When an O atom (bonded to 1 In and 2 Ga; 2.78 Å from the defect) at an O vacancy holding one H (charge -1; as H on metal; the missing O was bonded to 2 In and 1 Ga; nearest metals Ga at 1.8 Å, In at 2.2 Å, In at 2.5 Å, Ga at 3.2 Å and In at 3.5 Å) in amorphous InGaZnO4 of low density (5.24 g/cm³) is calculated with r2SCAN meta-GGA (remark: such values missed their lab check; a learned potential made the glass; metals trap two of the electrons, and in HSE06 such forms are almost never as stable as charge +1; includes a lasting rearrangement of the glass), the quadrupole coupling C_Q of ¹⁷O is 4.80 MHz and the field-gradient asymmetry η is 0.79.